Simulation summary

We ran a mean-field microkinetic model on RPBE//rev-vdW-DF2 (worse than guessing on published processes) on thermal ALD of Ni on Ni(111) using NiCp(NO) followed by O3 (doses: 10 Pa for 2 s then 100 Pa for 10 s, with 5 s purges) (remark: this model missed its lab check; the growth of metal is probably false, as such processes give oxides; the model has no sink for the precursor's carbon, so any that stays limits growth; saturation is unsure, as dense layers rebuild the surface) and found that its minimum temperature of the ALD window, scanned from 50 to 400 °C is 250 °C. When thermal ALD of Ru on Ru(10-15) from Ru(chd)(CO)3, then O3, then H2 (doses: 10 Pa for 2 s then 100 Pa for 10 s then 100 Pa for 10 s, with 5 s purges, chd: 1,3-cyclohexadiene) is calculated with a mean-field microkinetic model on rev-vdW-DF2 (worse than guessing on published processes) (remark: this model missed its lab check; every site acts as a step edge in the model; the precursor already loosens a ligand as it lands; the model has no sink for the precursor's carbon, so any that stays limits growth; saturation is unsure, as dense layers rebuild the surface; rests on which adsorbates are assumed to crowd each other; the precursor may go on decomposing, so the real window may end far lower; the film may be impure; by-products leave only because the model's crowding weakens their binding), the minimum temperature of the ALD window, scanned from 50 to 400 °C is 150 °C.